Calculations on a C–O defect pair (C_i–O_i) in Si-I (charge +1, spin 1/2, about Cs symmetry, nucleus: Si with 4 Si at 2.32 to 2.36 Å, 3.42 Å from the atom with the most spin, mean of 2 alike) with PBEsol on HSE06 geometries (remark: sensitive to the k-mesh) yield a net spin on the atom (in its Voronoi cell) of 0.026 electrons.
Calculations on a C–vacancy defect pair (CSi–VSi) in 4H-SiC (4H polytype, charge -2, spin 1, on the hexagonal site of Si and the quasi-cubic site of Si, about C1 symmetry, nucleus: Si with 4 C at 1.82 to 1.91 Å, 3.78 Å from the atom with the most spin) with PBEsol on HSE06 geometries yield a net spin on the atom (in its Voronoi cell) of 0.011 electrons.